Computed values

Crystal	Space group	Case	Method	Remark	Result
an isolated pair of neutral C and Na atoms	-	lowest electronic state found, relative to the separate atoms	scalar-relativistic Hartree-Fock	not checked against measurements	pair potential V(r) at r = 0.7 Å 67.11 eV; pair potential V(r) at r = 0.8 Å 42.54 eV; pair potential V(r) at r = 0.9 Å 28.72 eV; pair potential V(r) at r = 1 Å 20.45 eV; pair potential V(r) at r = 1.1 Å 14.96 eV; pair potential V(r) at r = 1.2 Å 11.02 eV
the reaction Al(CH3)3* + RhCl3* → Al(CH3)3Cl* + RhCl2* on Rh(111)	-	-	RPBE//rev-vdW-DF2	this method puts whole depositions too far uphill; a pose with a barely broken bond is lower	ΔE_r (each adsorbed species calculated separately) 0.54 eV
PtAl2	Fm-3m	cubic fluorite phase, [111] tensile loading, zero lateral and shear stresses	r²SCAN	past the first instability in r2SCAN	lateral strain normal to both the tensile axis and [1-10] at 32.5% elongation -8.8 %; lateral strain normal to both the tensile axis and [1-10] at 35% elongation -9.0 %; lateral strain normal to both the tensile axis and [1-10] at 37.5% elongation -9.1 %
gaseous Fe(PF3)2	-	name: bis(trifluorophosphine)iron	binary-encounter-Bethe (BEB) theory on Hartree-Fock orbitals with an ωB97M-V threshold	not checked against measurements; Hartree-Fock's electronic state may differ from DFT's	rate coefficient for ionization by electron impact (Maxwell–Boltzmann distribution, k_BT_e = 2 eV) 4.8e-16 m³/s; rate coefficient for ionization by electron impact (Maxwell–Boltzmann distribution, k_BT_e = 3 eV) 2.6e-15 m³/s; rate coefficient for ionization by electron impact (Maxwell–Boltzmann distribution, k_BT_e = 5 eV) 1.3e-14 m³/s; rate coefficient for ionization by electron impact (Maxwell–Boltzmann distribution, k_BT_e = 10 eV) 6.8e-14 m³/s
hydroxylated m-HfO2(-111) with terminal and bridging OH coverages of 2.3 and 2.3 nm⁻²	-	surface O atom (bonded to 3 Hf, and to Zr of the adsorbate; 1.2 Å below the adsorbate-free surface's top heavy atom) beside reacted ZrCl4 (split into Cl3Zr (on Hf and O) and Cl (on Hf)), θ = 0.76 nm⁻²	r²SCAN on r²SCAN+rVV10 geometries	other products may be lower	ground-state Bader charge of O -1.36 e; net Bader charge of the core-ionized oxygen atom, core-hole charge included -0.84 e
reaction Mo((CH3)3CN)2(N(CH3)2)2* → Mo((CH3)3CN)(N(CH3)2)2* + (CH3)3CN* on Mo(110) precovered with 3.4 C2H5 per nm²	-	A = 1.75 nm²	rev-vdW-DF2	this method missed its lab check on clean surfaces' barriers	apparent activation barrier, referenced to the gas-phase reactant -1.61 eV; E_TS(covered) − E_TS(clean), both relative to the gas phase 2.61 eV
La/Ge co-doped Hf0.5Zr0.5O2 (12.5/6.25 cat.%, antipolar o-phase, Pbca) with 3.12% of its O sites vacant for charge balance	-	fully relaxed Hf13Zr13La4Ge2O62 supercell, one special quasi-random structure	r²SCAN+rVV10	not checked against measurements	energy above the polar orthorhombic phase (Pca2_1) 2.4 meV per formula unit
gas-phase dissociation Rh(acac)(C2H4) → Rh(C2H4) + acac	-	acac: acetylacetonato	PBE0-D3(BJ)//ωB97X-D3(BJ)	not checked against measurements	BDE at 0 K 3.37 eV
reaction Cu(dmap)2* → Cu(CH3N(CH3)CH2C(CH3)O)(dmap)* + H* on Al-terminated θ-CuAl2(001)	-	dmap: 1-dimethylamino-2-propoxide	harmonic transition-state theory on rev-vdW-DF2	this method missed its lab check on barriers; a bond is so stretched that an adsorbate may be little more than its pieces; the barrier may be too low, as DFT didn't follow the whole path	log10 of the reverse rate constant in s⁻¹ at 300 °C, per site at unit coverages 3.7
GaN	-	pair made of a missing Ga atom and B on the Ga site, charge -1, spin 1, about C1 symmetry, nucleus: N with 1 B at 1.60 Å and 2 Ga at 1.99 to 2.00 Å, with the most spin	PBEsol on HSE06 geometries	-	a_iso(¹⁴N) 11.7 MHz; b(¹⁴N) in A∥ = a + 2b 15.7 MHz; ¹⁴N quadrupole coupling constant e²qQ/h 2.32 MHz; Voronoi atomic spin population ρ 0.678 electrons
Y-doped tetragonal (P42/nmc) ZrO2 with Y on 12.5% of cation sites and compensating vacancies on 3.12% of O sites	-	film constrained in plane to the (111) net of the polar phase, biaxially strained by +2%, own lowest-energy orientation, alloy modeled by one Zr28Y4O62 SQS	r²SCAN	not checked against measurements; the tetragonal cell is distorted, and is tetragonal only on average	pseudocubic short-axis length 5.186 Å; intermediate pseudocubic lattice constant 5.189 Å; max(a_pc, b_pc, c_pc) 5.228 Å
neutral He atom interacting with a neutral Mg atom in vacuum	-	lowest-energy electronic state found	scalar-relativistic r²SCAN	-	highest occupied orbital eigenvalue ε_H at 3.25 Å -4.75 eV
a-SiO2 with OH:Si = 1:6 (Si36O75H6 cell)	-	reaction Si-OH + H2 → Si-H + H2O of one molecule with one Si-OH bond, breaking one 1.6 Å bond picked to give a low-energy product, where the target Si has 4 bonds to O and the outgoing O has 1 to H and 1 to Si, meeting at 118°	PBE0-D3(BJ) on r²SCAN+rVV10 geometries	the glass is a bond-switching model	calculated band gap at Γ of the host cell before the molecule is added 8.08 eV; calculated reactant-state energy gap of the cell at the Gamma point (molecule alongside) 8.13 eV; calculated product-state energy gap of the cell at the Gamma point 8.18 eV
amorphous In-Ga oxide (In:Ga = 2:1)	-	O atom (bonded to 2 In and 2 Ga; 3.85 Å from the defect) at interstitial H (charge -1; as H on metal; nearest metals In at 1.8 Å, In at 2.2 Å, Ga at 2.3 Å, In at 2.6 Å and Ga at 3.5 Å)	r²SCAN	such values missed their lab check; a learned potential made the glass; usually not the lowest form at this charge	¹⁷O C_Q -3.16 MHz; asymmetry parameter of the nuclear quadrupole interaction 0.38
TiSi2	Fddd	0.2 at% Ti above stoichiometry, a = short axis, b = intermediate axis, c = long axis	r²SCAN + transition-state theory with r²SCAN vibrations	this method missed its lab check on diffusion in compounds; leaves out a mechanism that could be faster; a lower path may exist	activation energy for net-transport (non-tracer) diffusion of Si along the c axis at 300 °C 2.43 eV; log10 of the mass-transport (non-tracer) diffusion coefficient of Si along the c axis in cm²/s at 100 °C -34.4; log10 of the mass-transport (non-tracer) diffusion coefficient of Si along the c axis in cm²/s at 300 °C -22.9; log10 of the mass-transport (non-tracer) diffusion coefficient of Si along the c axis in cm²/s at 400 °C -19.8; D_0,c(Si), net-transport diffusivity, not tracer 0.03 cm²/s; c-axis diffusion activation volume of Si for net transport, not tracer diffusion 0.96 atomic volumes
amorphous indium gallium zinc oxide with an atomic ratio of In:Ga:Zn = 3:1:2	-	In atom (bonded to 5 O; to 6 O without the defect; 2.65 Å from the defect) at an O vacancy (charge +2; the missing O was bonded to 1 In, 1 Ga and 2 Zn; nearest metals Zn at 2.3 Å, In at 2.7 Å, Zn at 2.7 Å, Ga at 2.9 Å and Ga at 3.3 Å)	LAK on r²SCAN geometries	such values missed their lab check, which had only other elements; a learned potential made the glass	¹¹⁵In NMR quadrupolar coupling parameter C_Q 218 MHz
WC	P-6m2	Li diffusion via vacancies, at a W lattice site with a paired W vacancy, rich limits bounded by the pure elements or by spontaneously forming vacancies, no competing compounds included	r²SCAN	this method missed its lab check; diffusion in real samples may be far faster	E_a for diffusion, equilibrium c_v, W-rich 8.82 eV; E_a for diffusion, equilibrium c_v, C-rich 8.36 eV
a-SiCN:H (39 at.% H, Si36N22C28H54)	-	reaction Si-CH3 + H2S → Si-SH + CH4 of one molecule with one Si-CH3 bond, at one 1.85 Å bond picked as typical, with the attacked Si bonded to 1 H, 2 N and 1 C, and the leaving C to 3 H and 1 Si at angles of 110°, 111° and 111° to the bond, in the product	r²SCAN+rVV10	the glass is a bond-switching model	q_Bader(attacked Si) 2.89 e; Bader charge of the molecule-derived S -0.72 e
gaseous NH2F	-	name: fluoroamine	CCSD(T)//ωB97X-D3(BJ)	not checked against measurements	IP_ad 10.42 eV; adiabatic electron affinity (AEA) with the anion as a loose complex of fragments 1.29 eV; negative-ion vertical detachment energy (ion made up of loosely held fragments) 4.19 eV
H/Si(111) at a coverage of one H on every top-layer Si atom	-	etch step (*Si)3Si(NH2) + HCl(g) → (*Si)2SiCl(NH2) + *SiH (HCl breaking the Si-Si back bond), in-plane cell area of 1.15 nm²	transition-state theory on HSE06-D3(BJ)//r²SCAN+rVV10 with a CCSD(T) cluster correction	r2SCAN+rVV10 missed its lab check on barriers; a lower path may exist	log10 of the rate of passage through the TS in s⁻¹ per free site from the gas-phase reactant at 1 Torr and 25 °C -24.5; log10 of the rate of passage through the TS in s⁻¹ per free site from the gas-phase reactant at 1 Torr and 250 °C -12.9; log10 of the rate of passage through the TS in s⁻¹ per free site from the gas-phase reactant at 1 Torr and 600 °C -6.7; log10(k/s⁻¹) for barrier crossing from the adsorbed state at 25 °C -17.6; log10(k/s⁻¹) for barrier crossing from the adsorbed state at 250 °C -4.7
Ru	P63/mmc	under uniaxial compression along [10-10], all other stress components relaxed	r²SCAN	not checked against measurements; in r2SCAN an instability sets in before the peak	ideal compressive strength σ_c (first local maximum in true stress) 67.1 GPa; compressive strain (L_0 − L)/L_0 at the stress peak 12 %; normalised ideal strength σ_id/E 0.131
Ti in place of one Co atom in the top plane of the ferromagnetic Co(0001) surface	-	-	rev-vdW-DF2	-	z(Ti) − z(top atoms of clean surface) 0.22 Å; off-site displacement of Ti 0.22 Å; Ti–Co nearest-neighbour distance 2.52 Å; Bader charge on Ti 1.12 e; change in the slab's magnetic moment -4.5 μB; maximum displacement of the host atoms 0.04 Å
Ge-on-Ga substitutional defect near the amorphous Al2O3/amorphous InGaZnO4 heterointerface	-	2.2 Å into the a-InGaZnO4 from interface 1	HSE	one site in one model; shallow levels aren't counted	stable charge state across the a-InGaZnO4 band gap 1 e
adsorbate-free Ru(0001) against non-crystalline Si3N4 with 4.3 NH2 and 4.3 NH per square nanometre	-	initial uptake of tricarbonyl(2,3-dimethylbutadiene)ruthenium after the inhibitor acetic acid (100 Pa; a full layer wherever it stays), at 10 Pa precursor	transition-state theory on optB88-vdW//r²SCAN+rVV10 (no better than guessing on published processes)	r2SCAN+rVV10 missed its lab check on sticking probabilities; first steps on ideal surfaces, not a film's selectivity; one patch of a glass that a learned potential made; the slab has a lower form; this approach missed its lab check on selectivity; uptake on Ru(0001) is rough; uptake on Si3N4 may be too low	decadic logarithm of the uptake rate ratio r(Ru(0001))/r(Si3N4) at 150 °C -10.1; decadic logarithm of the uptake rate ratio r(Ru(0001))/r(Si3N4) at 250 °C -8.0; decadic logarithm of the uptake rate ratio r(Ru(0001))/r(Si3N4) at 350 °C -5.9
tetragonal SnO	-	Ta interstitial defect	HSE	-	d_NN(Ta–O) at q = +3 1.93 Å; d_NN(Ta–O) at q = +2 1.94 Å; d_NN(Ta–O) at q = +1 1.96 Å; d_NN(Ta–O) at q = 0 1.97 Å
amorphous In-Ga-Zn oxide (In:Ga:Zn = 1:1:2)	-	O atom (bonded to 2 In, 1 Ga and 1 Zn; 2.98 Å from the defect) at an O vacancy holding one H (charge +1; as H on metal; the missing O was bonded to 1 In, 1 Ga and 2 Zn; nearest metals Zn at 2.0 Å, Zn at 2.0 Å, In at 2.2 Å, Ga at 2.5 Å and Zn at 3.4 Å)	r²SCAN	such values missed their lab check; a learned potential made the glass; the sign means little, as η is near 1	¹⁷O C_Q 2.39 MHz; asymmetry parameter of the nuclear quadrupole interaction 0.97
gaseous Se(CF3)2	-	name: bis(trifluoromethyl)selenium	B2GP-PLYP-D3(BJ)//ωB97X-D3(BJ)	-	ionization energy without geometry relaxation 10.52 eV
ordered Hf0.5Zr0.5O2	Pc	missing O atom, polar orthorhombic phase, Hf and Zr in alternate (001) planes, charge 0, on the O site with 2 Hf at 2.12 to 2.24 Å and 2 Zr at 2.15 to 2.26 Å, atom: Zr with 6 O at 2.05 to 2.24 Å, 2.1 Å from the defect	PBEsol ΔSCF on r²SCAN geometries	such values missed their lab check, which had only other elements	Zr 3d BE shift vs. pristine crystal -0.96 eV
gas-phase ion-pair formation e⁻ + OsMe3 → OsMe2⁺ + CH3⁻ + e⁻	-	-	r²SCAN-D4//ωB97X-D3(BJ)	not checked against measurements	0 K thermochemical threshold energy 10.11 eV
single Ca impurity in OSG (SiCOH) with a CH3/Si ratio of 1	-	ε_F = E_g/2, referenced to the VBM	r²SCAN	not checked against measurements; the glass is a bond-switching model	minimum-energy charge state q 2 e
the gas-phase protolysis Ir(EtCp)(cod) + CH3OH → Ir(CH3O)(cod) + EtCpH	-	EtCpH: 1-ethylcyclopentadiene, cod: 1,5-cyclooctadiene	ωB97X-D3(BJ)	-	S(products) − S(reactants) at 298 K and 1 bar 37.1 J/(mol K); reaction zero-point energy change ΔE_ZPE -3.6 kJ/mol
formation of the AsCl⁺/O⁻ ion pair in electron collisions with free AsOCl molecules	-	-	PBE0-D3(BJ)//ωB97X-D3(BJ)	not checked against measurements	0 K thermochemical threshold energy 12.61 eV